{"formula": "K6Na2MnW6O24·12H2O", "sg": "R-3m", "xc": "r2SCAN+U", "constant-volume specific heat capacity at 298 K [kJ/(kg K)]": 0.577}
{"formula": "BiLuO4", "sg": "P2/c", "case": "conduction electrons", "xc": "HSE06 with spin–orbit coupling", "thermoelectric power at 300 K and a carrier density of 1e+18 cm⁻³ [μV/K]": -362, "thermoelectric power at 300 K and a carrier density of 1e+19 cm⁻³ [μV/K]": -176, "thermoelectric power at 300 K and a carrier density of 1e+20 cm⁻³ [μV/K]": -52}